Crystal; Case; Theory; Remark; Result
surface-hydroxylated m-HfO2(-111) (2.3 OH_t and 2.3 OH_br per nm²); "N atom (in C6H18N3Zr; bonded to 2 C and Zr) of reacted Zr(NMe2)4 (split into C6H18N3Zr (on Hf and O) and C2H7N (with H from the slab, with no bond to the surface)), θ = 0.76 nm⁻²"; r2SCAN ΔSCF on r2SCAN+rVV10 geometries; "its lab check passed, but had no case like this; other products may be lower"; nitrogen 1s ionisation energy referred to the adsorbate-free surface's vacuum level after calibration against a single measured line 402.63 eV
bare β-Si3N4(0001); "surface N atom (bonded to N and Si; 0.6 Å above the adsorbate-free surface's top heavy atom) beside reacted O3 (split into O (on Si) and O2 (on N and Si)), coverage 0.67 per nm²"; PBEsol ΔSCF on r2SCAN+rVV10 geometries; "its lab check passed, but had no case like this; the surface is metastable, as it has a lower form; other products may be lower; less sure, as electrons probably drifted into a level that the hole pulls down"; "nitrogen 1s ionisation energy referred to the adsorbate-free surface's vacuum level after calibration against a single measured line 403.68 eV; N 1s relative binding energy (substrate line set to zero) 0.87 eV"
Ru(0001) (clean surface); "N atom (in C6H6N; bonded to H and C, and to Ru of the surface) of the adsorbed product of the step aniline → NHPh* + H* (aniline dissociates at a bond to H), θ = 0.99 nm⁻²"; PBEsol ΔSCF on r2SCAN+rVV10 geometries; "its lab check passed, but had no case like this; the product may have lower forms"; BE(N 1s) relative to the Fermi edge with single-line experimental calibration 397.56 eV
bare TiN(100) surface; "surface N atom (bonded to 4 Ti, and to Si of the adsorbate; 0.5 Å above the adsorbate-free surface's top heavy atom) beside intact adsorbed Si(nPr)Cl3, θ = 0.86 nm⁻²"; PBEsol ΔSCF on r2SCAN+rVV10 geometries; "its lab check passed, but had no case like this; at best metastable, as a reacted form is lower; a bond of the surface opens"; "BE(N 1s) relative to the Fermi edge with single-line experimental calibration 397.48 eV; N 1s relative binding energy (substrate line set to zero) 0.05 eV"
amorphous SiO2 surface at a coverage of 4.1 OH per nm²; "N atom (in C11H24HfN3; bonded to 2 C and Hf; one of 2 alike) of reacted HfCp(NMe2)3 (turned into C11H24HfN3 (with H from the slab, on O)), θ = 0.69 nm⁻²"; HSE06 ΔSCF on r2SCAN+rVV10 geometries; "its lab check passed, but had no case like this; one small patch, and a learned potential made the glass; the surface is metastable, as it has a lower form; other products may be lower"; nitrogen 1s ionisation energy referred to the adsorbate-free surface's vacuum level after calibration against a single measured line 402.80 eV
bare AlN(10-10) surface; "surface N atom (bonded to 3 Al, and to Si of the adsorbate; 0.1 Å above the adsorbate-free surface's top heavy atom) beside reacted SiF4 (split into F3Si (on Al and N) and F (on Al)), θ = 1.08 nm⁻²"; PBEsol ΔSCF on r2SCAN+rVV10 geometries; "its lab check passed, but had no case like this; other products may be lower"; "nitrogen 1s ionisation energy referred to the adsorbate-free surface's vacuum level after calibration against a single measured line 402.74 eV; N 1s relative binding energy (substrate line set to zero) 1.38 eV"
amorphous Al2O3 with 7.2 OH per nm²; N atom (bonded to N and C, and to Al of the surface) of intact adsorbed benzotriazole, coverage 0.90 per nm²; PBEsol ΔSCF on r2SCAN+rVV10 geometries; "its lab check passed, but had no case like this; one small patch, and a learned potential made the glass; the surface is metastable, as it has a lower form"; nitrogen 1s ionisation energy referred to the adsorbate-free surface's vacuum level after calibration against a single measured line 405.49 eV
Mo(110) (clean surface); "N atom (bonded to 2 C and Zr, and to Mo of the surface; one of 3 alike) of intact adsorbed ZrCp(NMe2)3, θ = 0.89 nm⁻²"; r2SCAN ΔSCF on r2SCAN+rVV10 geometries; its lab check passed, but had no case like this; BE(N 1s) relative to the Fermi edge with single-line experimental calibration 398.82 eV
TiN(001)/a-HfO2/TiN(001) stack; "N atom (bonded to 1 Al at 2.06 Å and 4 Ti at 2.08 to 2.16 Å; bonded to the added Al; in the electrode's outer plane) at Al on Ti's site (0.3 Å outside the electrode's outer plane) in a stack"; PBEsol ΔSCF on r2SCAN geometries; "atoms' shifts narrowly missed their lab check; one small model of the interface; the stack has a lower, rebuilt form"; "N 1s XPS peak position in binding energy (E_F = 0, calibrated to one measured peak) 396.70 eV; N 1s XPS peak shift on the binding-energy scale, measured from the mean position inside the defect-free electrode -0.66 eV; N 1s initial-state shift with respect to the average binding energy in the electrode interior of the defect-free stack -0.62 eV; N 1s CLS, final-state part (ref. electrode interior mean, no defect) -0.04 eV"
bare (-111) surface of monoclinic ZrO2; "N atom (bonded to 2 H and C, and to Zr of the surface; donating an H bond to O) of intact adsorbed aniline, θ = 0.75 nm⁻²"; r2SCAN ΔSCF on r2SCAN+rVV10 geometries; its lab check passed, but had no case like this; nitrogen 1s ionisation energy referred to the adsorbate-free surface's vacuum level after calibration against a single measured line 405.29 eV
hydroxylated anatase TiO2 (001) facet with 4.7 singly coordinated OH groups per nm²; "N atom (in NH4, which has no bond to the surface; bonded to 4 H; donating 3 H bonds to O) of reacted NH3 (turned into NH4 (with H from the slab, with no bond to the surface)), θ = 0.78 nm⁻²"; HSE06 ΔSCF on r2SCAN+rVV10 geometries; "the real surface's full reconstruction is left out; other products may be lower"; nitrogen 1s ionisation energy referred to the adsorbate-free surface's vacuum level after calibration against a single measured line 407.56 eV
bare NiAl(110) surface; N atom (bonded to H and 2 C, and to Al of the surface) of intact adsorbed HNMe2, θ = 1.08 nm⁻²; r2SCAN ΔSCF on r2SCAN+rVV10 geometries; its lab check passed, but had no case like this; BE(N 1s) relative to the Fermi edge with single-line experimental calibration 400.33 eV